a-In–Ga–Zn–O with cation ratio In:Ga:Zn = 5:1:6, O atom (of a hydroxyl; neighbours Zn at 2.05 Å (which has 4 O), In at 2.10 Å (6 O), In at 2.54 Å (6 O); H at 0.971 Å; 0.97 Å from the defect) at interstitial H (charge +1; as a hydroxyl; nearest metals Zn at 2.2 Å, Zn at 2.5 Å, In at 2.6 Å, In at 2.7 Å and Ga at 2.9 Å); HSE06 on r2SCAN geometries (remark: such values missed their lab check; a learned potential made the glass); ¹⁷O quadrupolar coupling constant C_Q: -6.23 MHz; quadrupole asymmetry parameter η: 0.33
a-InGaZnO4 (cooling rate 3 K/ps), O atom (neighbours Ga at 1.77 Å (which has 4 O), Zn at 1.94 Å (4 O), In at 2.15 Å (5 O); 1.8 Å from the defect) at an O vacancy (charge +2; the missing O was bonded to 1 In, 1 Ga and 1 Zn; nearest metals Ga at 2.2 Å, In at 2.3 Å, Zn at 2.3 Å, Zn at 2.7 Å and Zn at 3.2 Å); HSE06 on r2SCAN geometries (remark: such values missed their lab check; a learned potential made the glass); ¹⁷O quadrupolar coupling constant C_Q: 4.33 MHz; quadrupole asymmetry parameter η: 0.79
amorphous In-Ga-O with In:Ga = 3:1, O atom (bonded to 2 In and 1 Ga; to 3 In and 1 Ga without the defect; 1.93 Å from the defect) at an O vacancy (charge +2; the missing O was bonded to 3 In and 1 Ga; nearest metals Ga at 1.9 Å, In at 2.3 Å, In at 2.5 Å, In at 2.5 Å and In at 3.4 Å); HSE06 on r2SCAN geometries (remark: such values missed their lab check; a learned potential made the glass; includes a lasting rearrangement of the glass); ¹⁷O quadrupolar coupling constant C_Q: -4.24 MHz
a-In–Ga–Zn–O with cation ratio In:Ga:Zn = 1:1:4, O atom (bonded to 1 In and 3 Zn at 2.01 to 2.12 Å), defect-free, melt-quenched sample 2; HSE06 on r2SCAN geometries (remark: such values missed their lab check; a learned potential made the glass); ¹⁷O quadrupolar coupling constant C_Q: 2.99 MHz
In2O3 (amorphous), O atom (bonded to 4 In; 3.78 Å from the defect) at interstitial H (charge +1; as a hydroxyl; nearest metals In at 2.6 Å, In at 2.6 Å, In at 2.6 Å, In at 3.1 Å and In at 3.5 Å); HSE06 on r2SCAN geometries (remark: such values missed their lab check; a learned potential made the glass; the sign means little, as η is near 1); ¹⁷O quadrupolar coupling constant C_Q: 2.44 MHz
a-In–Ga–Zn–O with cation ratio In:Ga:Zn = 1:3:2, O atom (bonded to 2 Ga and 1 Zn at 1.81 to 1.99 Å), defect-free, melt-quenched sample 5; HSE06 on r2SCAN geometries (remark: such values missed their lab check; a learned potential made the glass); ¹⁷O quadrupolar coupling constant C_Q: 5.42 MHz
amorphous In-Ga-Zn oxide (In:Ga:Zn = 10:1:1), O atom (bonded to 3 In; 3.74 Å from the defect) at an O vacancy (charge +2; the missing O was bonded to 3 In; nearest metals In at 1.9 Å, In at 2.2 Å, In at 2.6 Å, In at 3.5 Å and In at 3.7 Å); HSE06 on r2SCAN geometries (remark: such values missed their lab check; a learned potential made the glass; the structure isn't a minimum in HSE06; includes a lasting rearrangement of the glass); ¹⁷O quadrupolar coupling constant C_Q: 4.04 MHz
amorphous In-Ga-O with In:Ga = 1:1, O atom (bonded to 2 In and 1 Ga; 3.17 Å from the defect) at interstitial H (charge +1; as a hydroxyl; nearest metals In at 2.6 Å, Ga at 2.8 Å, In at 2.8 Å, Ga at 3.0 Å and Ga at 3.0 Å); LAK on r2SCAN geometries (remark: such values missed their lab check; a learned potential made the glass); ¹⁷O quadrupolar coupling constant C_Q: 3.79 MHz
a-In–Ga–Zn–O with cation ratio In:Ga:Zn = 4:2:3, O atom (bonded to 1 In, 1 Ga and 1 Zn at 1.85 to 2.14 Å), defect-free, melt-quenched sample 3; LAK on r2SCAN geometries (remark: such values missed their lab check; a learned potential made the glass); ¹⁷O quadrupolar coupling constant C_Q: 4.14 MHz
amorphous In-Zn-O with In:Zn = 1:3, O atom (bonded to 1 In and 3 Zn; 2.31 Å from the defect) at interstitial H (charge +1; as a hydroxyl; nearest metals Zn at 2.4 Å, Zn at 2.4 Å, Zn at 2.5 Å, Zn at 2.9 Å and Zn at 2.9 Å); HSE06 on r2SCAN geometries (remark: such values missed their lab check; a learned potential made the glass); ¹⁷O quadrupolar coupling constant C_Q: 2.76 MHz
a-In–Ga–Zn–O with cation ratio In:Ga:Zn = 1:2:1, O atom (bonded to 1 In, 1 Ga and 1 Zn at 1.81 to 2.15 Å), defect-free, melt-quenched sample 4; LAK on r2SCAN geometries (remark: such values missed their lab check; a learned potential made the glass; the sign means little, as η is near 1); ¹⁷O quadrupolar coupling constant C_Q: -4.17 MHz
amorphous In-Ga-O with In:Ga = 2:1, O atom (neighbours Ga at 1.81 Å (which has 4 O), In at 2.13 Å (5 O), In at 2.15 Å (7 O); 2.25 Å from the defect) at an O vacancy (charge +2; the missing O was bonded to 2 In and 2 Ga; nearest metals Ga at 2.2 Å, In at 2.6 Å, In at 2.7 Å, Ga at 2.7 Å and Ga at 3.4 Å); LAK on r2SCAN geometries (remark: such values missed their lab check; a learned potential made the glass); ¹⁷O quadrupolar coupling constant C_Q: 5.16 MHz; quadrupole asymmetry parameter η: 0.36
a-In–Ga–Zn–O with cation ratio In:Ga:Zn = 1:1:2, O atom (bonded to 2 In and 2 Ga at 1.85 to 2.23 Å), defect-free, melt-quenched sample 6; HSE06 on r2SCAN geometries (remark: such values missed their lab check; a learned potential made the glass); ¹⁷O quadrupolar coupling constant C_Q: -1.25 MHz
a-In–Ga–Zn–O with cation ratio In:Ga:Zn = 3:1:2, O atom (bonded to 1 In and 3 Zn; 3.24 Å from the defect) at interstitial H (charge +1; as a hydroxyl; nearest metals Zn at 2.5 Å, In at 2.7 Å, Ga at 2.8 Å, Ga at 3.0 Å and In at 3.1 Å); HSE06 on r2SCAN geometries (remark: such values missed their lab check; a learned potential made the glass; the structure isn't a minimum in HSE06); ¹⁷O quadrupolar coupling constant C_Q: 2.11 MHz
amorphous Ga-Zn-O with Ga:Zn = 1:1, O atom (bonded to 3 Zn at 1.84 to 1.91 Å), defect-free, melt-quenched sample 2; LAK on r2SCAN geometries (remark: such values missed their lab check; a learned potential made the glass); ¹⁷O quadrupolar coupling constant C_Q: 4.67 MHz
amorphous In-Ga-Zn oxide (In:Ga:Zn = 2:2:1), O atom (bonded to 1 In, 1 Ga and 2 Zn at 1.94 to 2.29 Å), defect-free, quenched sample 4; r2SCAN with semicore states (remark: such values missed their lab check; a learned potential made the glass); ¹⁷O quadrupolar coupling constant C_Q: 2.88 MHz
a-In–Ga–Zn–O with cation ratio In:Ga:Zn = 4:1:1, O atom (neighbours Zn at 2.02 Å (which has 4 O), In at 2.13 Å (5 O), In at 2.23 Å (5 O), In at 2.26 Å (5 O); 2.54 Å from the defect) at interstitial H (charge -1; as H on metal; nearest metals In at 1.8 Å, In at 2.0 Å, In at 2.9 Å, In at 3.0 Å and Ga at 3.0 Å); HSE06 on r2SCAN geometries (remark: such values missed their lab check; a learned potential made the glass; usually not the lowest form at this charge; the sign means little, as η is near 1); ¹⁷O quadrupolar coupling constant C_Q: -1.55 MHz; quadrupole asymmetry parameter η: 0.84
amorphous In-Zn-O with In:Zn = 5:1, O atom (of a hydroxyl; neighbours In at 2.17 Å (which has 6 O), In at 2.17 Å (5 O), In at 2.18 Å (5 O); H at 1.048 Å; 1.05 Å from the defect) at interstitial H (charge -1; as a hydroxyl; nearest metals In at 2.7 Å, In at 2.8 Å, In at 2.8 Å, In at 2.8 Å and In at 2.9 Å); DFT (r2SCAN) (remark: such values missed their lab check; a learned potential made the glass; metals trap two of the electrons, and in HSE06 such forms are almost never as stable as charge +1; includes a lasting rearrangement of the glass); ¹⁷O quadrupolar coupling constant C_Q: -1.96 MHz; quadrupole asymmetry parameter η: 0.49
a-In–Ga–Zn–O with cation ratio In:Ga:Zn = 3:1:1, O atom (bonded to 1 In and 2 Ga; 3.21 Å from the defect) at an O vacancy holding one H (charge +1; as H on metal; the missing O was bonded to 3 In and 1 Ga; nearest metals Ga at 1.7 Å, In at 2.3 Å, In at 2.6 Å, In at 2.7 Å and In at 3.3 Å); HSE06 on r2SCAN geometries (remark: such values missed their lab check; a learned potential made the glass); ¹⁷O quadrupolar coupling constant C_Q: 5.10 MHz
a-In–Ga–Zn–O with cation ratio In:Ga:Zn = 2:1:3, O atom (bonded to 1 In and 3 Zn at 1.89 to 2.23 Å), defect-free, melt-quenched sample 1; HSE06 on r2SCAN geometries (remark: such values missed their lab check; a learned potential made the glass); ¹⁷O quadrupolar coupling constant C_Q: -2.76 MHz
amorphous In-Zn-O with In:Zn = 1:1, O atom (neighbours Zn at 1.93 Å (which has 4 O), Zn at 1.96 Å (2 O), Zn at 1.97 Å (5 O), In at 2.12 Å (5 O); 3.06 Å from the defect) at an O vacancy (charge 0; the missing O was bonded to 1 In and 3 Zn; nearest metals Zn at 1.4 Å, Zn at 1.8 Å, Zn at 1.9 Å, In at 2.3 Å and Zn at 3.0 Å); DFT (r2SCAN) (remark: such values missed their lab check; a learned potential made the glass; the sign means little, as η is near 1); ¹⁷O quadrupolar coupling constant C_Q: 1.22 MHz; quadrupole asymmetry parameter η: 0.89
amorphous Ga-Zn-O with Ga:Zn = 5:1, O atom (bonded to 3 Ga at 1.87 to 2.00 Å), defect-free, melt-quenched sample 2; r2SCAN with semicore states (remark: such values missed their lab check; a learned potential made the glass); ¹⁷O quadrupolar coupling constant C_Q: 5.52 MHz
amorphous Ga2O3, O atom (bonded to 3 Ga; 3.80 Å from the defect) at an O vacancy (charge 0; the missing O was bonded to 3 Ga; nearest metals Ga at 1.4 Å, Ga at 1.5 Å, Ga at 2.3 Å, Ga at 3.2 Å and Ga at 3.6 Å); LAK on r2SCAN geometries (remark: such values missed their lab check; a learned potential made the glass); ¹⁷O quadrupolar coupling constant C_Q: 5.04 MHz
amorphous Ga-Zn-O with Ga:Zn = 1:5, O atom (bonded to 3 Zn; 2.92 Å from the defect) at an O vacancy holding one H (charge -1; as H on metal; the missing O was bonded to 1 Ga and 2 Zn; nearest metals Zn at 1.8 Å, Zn at 2.1 Å, Zn at 2.7 Å, Zn at 2.7 Å and Ga at 2.9 Å); HSE06 on r2SCAN geometries (remark: such values missed their lab check; a learned potential made the glass; metals trap two of the electrons, and in HSE06 such forms are almost never as stable as charge +1); ¹⁷O quadrupolar coupling constant C_Q: 3.21 MHz